We ran hybrid DFT (HSE06) on BaSrPtBr in P21/m and found that its DOS near EF (about ±0.2 eV) is 0.298 states/eV per atom, its Hill shear modulus is 12.50 GPa, its aggregate Young's modulus Y (VRH) is 32.87 GPa, its νH is 0.315, its longitudinal wave speed cL in a polycrystal is 2.715 km s⁻¹ and its polycrystalline transverse sound velocity is 1.411 km s⁻¹.
When NbRuRhGa in F-43m is calculated with HISS, the DOS near EF (about ±0.2 eV) is 0.856 states/eV per atom, the average electron speed at the Fermi level is 2.750 10⁵ m/s, the elastic stiffness constant C11 is -56.57 GPa, the elastic stiffness constant C12 is 410.9 GPa and the elastic stiffness constant C44 is 108.9 GPa.